First-principles data

When Ni$_2$Sc$_3$Zn (space group #123) (-2.4% isotropic strain within the (100) plane) is calculated with PET-OMat-S (machine-learned potential), the mean atomic volume is 16.4 Å³/atom.

We ran r2SCAN on AgO$_2$Y$_2$ (space group #139) and found that its ΔE$_f$ is -2.66 eV atom⁻¹.

When MgV2Rh3 (space group P4/mmm) is calculated with r2SCAN, the mean atomic volume is 14.1 Å³/atom.

We ran PBEsol on Na2AgCl3 (space group Immm) (-1% biaxial strain in the (001) plane) and found that its lowest optical-branch frequency at the BZ center (negative for an imaginary mode) is 57.34 cm^-1.

We ran r2SCAN+D3(BJ) on In$_2$SeSn (space group #122) and found that its ΔE$_f$ is -0.29 eV atom⁻¹.

We ran HISS on TiW$_3$ (space group #123) and found that its mean atomic volume is 15.6 Å³/atom.

When Cl$_6$Fr$_2$InTl (space group #225) is calculated with PBE0-1/3, the theoretical minimum direct band gap is 5.607 eV.

When Al$_4$N$_2$PSb (space group #6) (ε = +1.5% along [001], all other strain components zero) is calculated with PBEsol, the ⟨d$_{NN}$⟩ is 2.072 Å, the min. Sb–1NN distance is 2.591 Å and the first-shell Sb bond distance (max.) is 2.650 Å.